Computed values

1. thermal (plasma-free) ALD of Co on Co(0001), CoH(PF3)4 + HCHO chemistry, doses: 10 Pa for 2 s then 100 Pa for 10 s, with 5 s purges: a mean-field microkinetic model on RPBE//rev-vdW-DF2 (worse than guessing on published processes) (remark: this model missed its lab check; saturation is unsure, as dense layers rebuild the surface; no growth of Co; that may be false, as this functional puts deposition too far uphill) net Co growth per cycle (100 °C) 0.00 atoms/nm², net Co growth per cycle (200 °C) 0.00 atoms/nm²
2. thermal ALD of CoSi2 on Co/Si-terminated CoSi2(110) from Co(CH2CHCH2)(CO)3, then SiCl4, then H2, doses: 10 Pa for 2 s then 100 Pa for 10 s then 100 Pa for 10 s, with 5 s purges: a mean-field microkinetic model on rev-vdW-DF2 (worse than guessing on published processes) (remark: this model missed its lab check; the model has no sink for the precursor's carbon, so any that stays limits growth; no growth of CoSi2, with solid C favoured; that may be false, as this functional puts deposition too far uphill) net Co growth per cycle (200 °C) 0.010 atoms/nm², net Si growth per cycle (200 °C) 0.010 atoms/nm²